Calculated properties

| Compound | System | Method | Remark | Result |
|---|---|---|---|---|
| α-quartz SiO2(0001) with 9.7 F per nm² | etch step (*O)2SiF2 + ClF3(g) → (*O)SiF3 + *OClF2 (ClF3 breaking the Si-O back bond), simulation cell with a 1.44 nm² cross-section parallel to the surface | HSE06-D3(BJ)//r²SCAN+rVV10 | r2SCAN+rVV10 missed its lab check on barriers; a lower path may exist | activation energy from the adsorbed state 1.62 eV; transition-state energy relative to the separated reactants 1.41 eV; largest cumulative energy rise between any state and a later one on the reaction pathway 1.62 eV |
| H-precovered GaN(0001), reaction site excepted | reaction Mg(C5H5)2(g) + NH2* → NH(MgC5H5)* + C5H6(g) (exchange with a surface group; the two bonds swap partners) at a surface Ga atom, three out of four top-layer atoms carry H, as does an Ga next to the site, 1.05 nm² simulation cell | r²SCAN+rVV10 | not checked against measurements; the surface rearranged as it relaxed | transition-state energy relative to an intermediate 1.99 eV; transition-state energy relative to the separated reactants 0.42 eV; reverse reaction barrier measured from an intermediate 1.19 eV |
| amorphous Al₂O₃ film surface with an areal OH density of 7.2/nm² | reaction O-H* + HBpin → O-B(pin)* + H2 (HBpin = pinacolborane), cell footprint 1.11 nm² | rev-vdW-DF2//r²SCAN+rVV10 | r2SCAN+rVV10 missed its lab check on barriers; a higher saddle may lie on the way; includes a surface proton's move; one patch of a glass that a learned potential made; other bonds change too; the slab has a lower form | activation barrier from the adsorbed state 0.74 eV |
| clean Ru(0001) | reaction HCOOH → O2CH* + H* (by O-H scission), cell footprint 1.01 nm² | RPBE//r²SCAN+rVV10 | r2SCAN+rVV10 missed its lab check on barriers | activation barrier from the adsorbed state 0.40 eV; transition-state energy relative to the separated reactants 0.24 eV |